At the r2SCAN meta-GGA level, Ta14NbMo (Cmmm) shows a plasma frequency of 6.51 eV, a Fermi velocity vF (rms) of 5.12 ×10⁵ m/s, a product of electrical resistivity ρ and carrier mean free path λ of 6.33 ×10⁻¹⁶ Ω m², a lowest free-carrier plasma energy of 5.36 eV, a maximum plasma frequency of 7.90 eV and a figure of merit ρλ along the optimal transport axis of 4.36 ×10⁻¹⁶ Ω m².
According to r2SCAN meta-GGA, Mg11Rh2 (No. 217) has a plasma frequency of 4.13 eV, a Fermi velocity vF (rms) of 5.42 ×10⁵ m/s and a product of electrical resistivity ρ and carrier mean free path λ of 16.9 ×10⁻¹⁶ Ω m².
At the r²SCAN+U level, BaInCr2O8 (No. 147) shows a plasma frequency of 0.57 eV, a Fermi velocity vF (rms) of 0.69 ×10⁵ m/s, a product of electrical resistivity ρ and carrier mean free path λ of 113 ×10⁻¹⁶ Ω m², a lowest free-carrier plasma energy of 0.53 eV, a maximum plasma frequency of 0.64 eV and a figure of merit ρλ along the optimal transport axis of 91.6 ×10⁻¹⁶ Ω m².
At the r2SCAN meta-GGA level, NbV2Sn (No. 40) shows a plasma frequency of 1.88 eV, a Fermi velocity vF (rms) of 1.76 ×10⁵ m/s, a product of electrical resistivity ρ and carrier mean free path λ of 27.0 ×10⁻¹⁶ Ω m², a lowest free-carrier plasma energy of 1.86 eV, a maximum plasma frequency of 1.92 eV and a figure of merit ρλ along the optimal transport axis of 26.0 ×10⁻¹⁶ Ω m².
According to r²SCAN+rVV10, NaCePdSe3 (P21/m) has a plasma frequency of 1.53 eV, a Fermi velocity vF (rms) of 2.76 ×10⁵ m/s, a product of electrical resistivity ρ and carrier mean free path λ of 62.5 ×10⁻¹⁶ Ω m², a lowest free-carrier plasma energy of 0.38 eV, a maximum plasma frequency of 2.59 eV and a figure of merit ρλ along the optimal transport axis of 22.9 ×10⁻¹⁶ Ω m².
At the r2SCAN meta-GGA level, AcOs2Si2 (I4/mmm) shows a plasma frequency of 3.99 eV, a Fermi velocity vF (rms) of 5.97 ×10⁵ m/s, a product of electrical resistivity ρ and carrier mean free path λ of 19.0 ×10⁻¹⁶ Ω m², a lowest free-carrier plasma energy of 3.19 eV, a maximum plasma frequency of 5.24 eV and a figure of merit ρλ along the optimal transport axis of 11.1 ×10⁻¹⁶ Ω m².
At the r2SCAN meta-GGA level, La8RhIr4 (No. 166) shows a plasma frequency of 2.79 eV, a Fermi velocity vF (rms) of 3.67 ×10⁵ m/s, a product of electrical resistivity ρ and carrier mean free path λ of 25.1 ×10⁻¹⁶ Ω m², a lowest free-carrier plasma energy of 2.55 eV, a maximum plasma frequency of 2.91 eV and a figure of merit ρλ along the optimal transport axis of 23.8 ×10⁻¹⁶ Ω m².
At the r2SCAN meta-GGA level, Ru2ZrGa (No. 123) shows a plasma frequency of 5.02 eV, a Fermi velocity vF (rms) of 5.31 ×10⁵ m/s, a product of electrical resistivity ρ and carrier mean free path λ of 11.1 ×10⁻¹⁶ Ω m², a lowest free-carrier plasma energy of 4.51 eV, a maximum plasma frequency of 5.92 eV and a figure of merit ρλ along the optimal transport axis of 8.55 ×10⁻¹⁶ Ω m².
At the r2SCAN meta-GGA level, Sr5Au2In (No. 140) shows a plasma frequency of 2.18 eV, a Fermi velocity vF (rms) of 3.26 ×10⁵ m/s, a product of electrical resistivity ρ and carrier mean free path λ of 36.2 ×10⁻¹⁶ Ω m², a lowest free-carrier plasma energy of 1.97 eV, a maximum plasma frequency of 2.28 eV and a figure of merit ρλ along the optimal transport axis of 33.4 ×10⁻¹⁶ Ω m².
According to r2SCAN meta-GGA, Pt2Cu3Zn6 (No. 1) has a plasma frequency of 6.45 eV, a Fermi velocity vF (rms) of 9.30 ×10⁵ m/s, a product of electrical resistivity ρ and carrier mean free path λ of 11.5 ×10⁻¹⁶ Ω m², a lowest free-carrier plasma energy of 5.89 eV, a maximum plasma frequency of 7.06 eV and a figure of merit ρλ along the optimal transport axis of 9.67 ×10⁻¹⁶ Ω m².
According to r2SCAN meta-GGA, Ba7Ag4Au (No. 8) has a plasma frequency of 1.97 eV, a Fermi velocity vF (rms) of 3.02 ×10⁵ m/s, a product of electrical resistivity ρ and carrier mean free path λ of 40.8 ×10⁻¹⁶ Ω m², a lowest free-carrier plasma energy of 1.84 eV, a maximum plasma frequency of 2.17 eV and a figure of merit ρλ along the optimal transport axis of 34.3 ×10⁻¹⁶ Ω m².
At the r2SCAN meta-GGA level, Y2Pt8Sb (Amm2) shows a plasma frequency of 3.03 eV, a Fermi velocity vF (rms) of 3.97 ×10⁵ m/s, a product of electrical resistivity ρ and carrier mean free path λ of 23.3 ×10⁻¹⁶ Ω m², a lowest free-carrier plasma energy of 2.39 eV, a maximum plasma frequency of 3.47 eV and a figure of merit ρλ along the optimal transport axis of 17.8 ×10⁻¹⁶ Ω m².
At the r2SCAN meta-GGA level, YCo2SiC (No. 63) shows a plasma frequency of 3.12 eV, a Fermi velocity vF (rms) of 3.75 ×10⁵ m/s, a product of electrical resistivity ρ and carrier mean free path λ of 20.2 ×10⁻¹⁶ Ω m², a lowest free-carrier plasma energy of 2.74 eV, a maximum plasma frequency of 3.36 eV and a figure of merit ρλ along the optimal transport axis of 17.7 ×10⁻¹⁶ Ω m².
According to r2SCAN meta-GGA, PdCd2Ga (No. 194) has a plasma frequency of 6.27 eV, a Fermi velocity vF (rms) of 10.8 ×10⁵ m/s, a product of electrical resistivity ρ and carrier mean free path λ of 14.3 ×10⁻¹⁶ Ω m², a lowest free-carrier plasma energy of 3.80 eV, a maximum plasma frequency of 7.19 eV and a figure of merit ρλ along the optimal transport axis of 11.3 ×10⁻¹⁶ Ω m².
According to r2SCAN meta-GGA, Ba2Mg3In4 (No. 64) has a plasma frequency of 3.29 eV, a Fermi velocity vF (rms) of 4.85 ×10⁵ m/s, a product of electrical resistivity ρ and carrier mean free path λ of 23.7 ×10⁻¹⁶ Ω m², a lowest free-carrier plasma energy of 2.72 eV, a maximum plasma frequency of 3.95 eV and a figure of merit ρλ along the optimal transport axis of 18.1 ×10⁻¹⁶ Ω m².
At the r2SCAN meta-GGA level, LaCu3Ga2 (Cmmm) shows a plasma frequency of 5.28 eV, a Fermi velocity vF (rms) of 6.77 ×10⁵ m/s, a product of electrical resistivity ρ and carrier mean free path λ of 12.5 ×10⁻¹⁶ Ω m², a lowest free-carrier plasma energy of 4.92 eV, a maximum plasma frequency of 5.90 eV and a figure of merit ρλ along the optimal transport axis of 10.1 ×10⁻¹⁶ Ω m².
At the r2SCAN meta-GGA level, LuMn2 (No. 63) shows a plasma frequency of 2.53 eV, a Fermi velocity vF (rms) of 2.51 ×10⁵ m/s, a product of electrical resistivity ρ and carrier mean free path λ of 20.6 ×10⁻¹⁶ Ω m², a lowest free-carrier plasma energy of 1.83 eV, a maximum plasma frequency of 3.52 eV and a figure of merit ρλ along the optimal transport axis of 11.4 ×10⁻¹⁶ Ω m².
According to r2SCAN meta-GGA, Ti8RhPd3 (No. 123) has a plasma frequency of 3.90 eV, a Fermi velocity vF (rms) of 3.93 ×10⁵ m/s, a product of electrical resistivity ρ and carrier mean free path λ of 13.3 ×10⁻¹⁶ Ω m², a lowest free-carrier plasma energy of 2.65 eV, a maximum plasma frequency of 4.40 eV and a figure of merit ρλ along the optimal transport axis of 10.4 ×10⁻¹⁶ Ω m².
At the r2SCAN meta-GGA level, NbVSnC (No. 164) shows a plasma frequency of 4.52 eV, a Fermi velocity vF (rms) of 4.76 ×10⁵ m/s, a product of electrical resistivity ρ and carrier mean free path λ of 12.4 ×10⁻¹⁶ Ω m², a lowest free-carrier plasma energy of 2.63 eV, a maximum plasma frequency of 5.21 eV and a figure of merit ρλ along the optimal transport axis of 9.32 ×10⁻¹⁶ Ω m².
According to r2SCAN meta-GGA, La3Mg2Au2Si4 (No. 71) has a plasma frequency of 2.46 eV, a Fermi velocity vF (rms) of 3.70 ×10⁵ m/s, a product of electrical resistivity ρ and carrier mean free path λ of 34.1 ×10⁻¹⁶ Ω m², a lowest free-carrier plasma energy of 1.99 eV, a maximum plasma frequency of 2.74 eV and a figure of merit ρλ along the optimal transport axis of 26.0 ×10⁻¹⁶ Ω m².
According to r2SCAN meta-GGA, LaNi4Au (F-43m) has a plasma frequency of 2.96 eV, a Fermi velocity vF (rms) of 2.47 ×10⁵ m/s, a product of electrical resistivity ρ and carrier mean free path λ of 17.4 ×10⁻¹⁶ Ω m² and a spin polarisation of the current of -14 %.
According to r2SCAN meta-GGA, ScTa5C5 (No. 12) has a plasma frequency of 3.53 eV, a Fermi velocity vF (rms) of 4.66 ×10⁵ m/s, a product of electrical resistivity ρ and carrier mean free path λ of 20.0 ×10⁻¹⁶ Ω m², a lowest free-carrier plasma energy of 3.27 eV, a maximum plasma frequency of 3.80 eV and a figure of merit ρλ along the optimal transport axis of 17.4 ×10⁻¹⁶ Ω m².
According to r2SCAN meta-GGA, Mg3Co7B2 (No. 166) has a plasma frequency of 2.50 eV, a Fermi velocity vF (rms) of 2.97 ×10⁵ m/s, a product of electrical resistivity ρ and carrier mean free path λ of 24.0 ×10⁻¹⁶ Ω m², a lowest free-carrier plasma energy of 1.14 eV, a maximum plasma frequency of 2.96 eV and a figure of merit ρλ along the optimal transport axis of 17.2 ×10⁻¹⁶ Ω m².
At the r2SCAN meta-GGA level, CuAuSb2 (Amm2) shows a plasma frequency of 5.70 eV, a Fermi velocity vF (rms) of 10.0 ×10⁵ m/s, a product of electrical resistivity ρ and carrier mean free path λ of 16.3 ×10⁻¹⁶ Ω m², a lowest free-carrier plasma energy of 3.16 eV, a maximum plasma frequency of 7.71 eV and a figure of merit ρλ along the optimal transport axis of 9.40 ×10⁻¹⁶ Ω m².